DFT results

Q: What does HSE06 on r2SCAN geometries give for an O atom (neighbours Ga at 1.91 Å (which has 4 O), Zn at 2.09 Å (5 O), Zn at 2.12 Å (4 O), In at 2.17 Å (5 O); 2.63 Å from the defect) at an O vacancy holding one H (charge +1; as H on metal; the missing O was bonded to 2 In and 2 Zn; nearest metals In at 2.0 Å, Zn at 2.2 Å, Zn at 2.2 Å, In at 2.6 Å and Zn at 3.2 Å) in a-InGaZnO₄ (remark: such values missed their lab check; a learned potential made the glass)?
A: The quadrupole coupling C_Q of ¹⁷O is 2.13 MHz and the field-gradient asymmetry η is 0.75.